Computed values

compound, symmetry, theory, net spin moment [μB/atom]
NaHg3, P63/mmc, DFT (r2SCAN), 0.00